crystal  system  method  remark  segregation energy from a substitutional site in bulk Rh (negative if bound) (most stable site) [eV]
tungsten at the [1-10] tilt Σ11 (113) symmetric coincidence-site-lattice grain boundary in FCC Rh  area per solute atom of 0.84 nm²  RPBE  the same calculation in r2SCAN missed its lab check  -0.01